Formula  Symmetry  Case  Method  Remark  Result
AuPd2  Fm-3m  -  LDA  -  density of states within about 0.4 eV of the Fermi level 1.801 states/eV per atom
Sc$_3$MoSn$_2$N$_2$  P3m1, No. 156  -  r2SCAN  -  density 6.357 g/cm³; mean distance to the nearest neighbour 2.394 Å; lattice constant a 3.261 Å; lattice constant c 14.07 Å; mean distance from the Mo site to its 3 nearest neighbours 2.177 Å
ordered Cd$_{0.25}$Mg$_{0.75}$S$_{0.5}$Te$_{0.5}$  Pm, No. 6  +0.75% biaxial strain in the (001) plane  PBEsol  -  volume 28 Å³ per atom
KLu$_2$NbO$_6$  R3, No. 146  -  PBEsol  -  volume 14 Å³ per atom
Ga$_2$AlP$_2$As  Cm, No. 8  -  r2SCAN  -  hole mass (harmonic mean over directions) 0.233 m_e
TiSi$_3$C$_4$  P3m1, No. 156  +0.8% uniaxial strain along [1-100]  PBEsol  -  volume 11 Å³ per atom
GaAl$_2$PAs$_2$  P3m1, No. 156  -  PBEsol  -  lowest optical phonon at the zone centre (negative if imaginary) 60.91 cm⁻¹; mean lattice thermal conductivity at 300 K 30.46 W/(m K); lattice thermal conductivity across the c axis at 300 K 34.56 W/(m K); lattice thermal conductivity along the c axis at 300 K 22.26 W/(m K); mean lattice thermal conductivity at 300 K with a single isotope of each element 30.78 W/(m K)
BaLaAu$_2$As$_2$  P$\bar{3}$m1, No. 164  -  r2SCAN  -  density 8.803 g/cm³; mean distance to the nearest neighbour 2.842 Å; lattice constant a 4.475 Å; lattice constant c 8.918 Å; mean distance from the Au site to its 3 nearest neighbours 2.597 Å
ordered BeSn$_{0.5}$Ge$_{0.5}$P$_2$  I$\bar{4}$, No. 82  -  PBEsol  -  energy of formation -0.2 eV per atom
FeBiO$_4$  Cmmm, No. 65  -  LDA+U  -  net moment 0.8 μB per atom
SrLaAg$_2$Sb$_2$  P$\bar{3}$m1, No. 164  -  r2SCAN  -  density of states within about 0.2 eV of the Fermi level 0.356 states/eV per atom
Hf$_2$SnS$_3$Te$_3$  P3m1, No. 156  -  HSE06  -  density of states within about 0.2 eV of the Fermi level 0.162 states/eV per atom
Mg$_2$PbGeBi$_4$  I$\bar{4}$, No. 82  -  SCAN+rVV10  -  energy of formation 0.1 eV per atom
WRh$_7$  Fm$\bar{3}$m, No. 225  -  PET-MAD-S 1.6 (machine-learned potential)  -  shear modulus (Hill average) 136.6 GPa; Young's modulus (Hill average) 349.4 GPa; elastic constant C11 393.2 GPa; elastic constant C12 198.7 GPa; elastic constant C44 171.5 GPa; Poisson's ratio (Hill average) 0.279
Pt$_{10}$PbGe  P$\bar{1}$, No. 2  -  HSE06  -  density of states within about 0.4 eV of the Fermi level 0.564 states/eV per atom
WTiRu$_2$C$_4$  Pmm2, No. 25  -  HSE06  doubtful: it includes the strain energy of another functional's geometry  energy of formation 0.1 eV per atom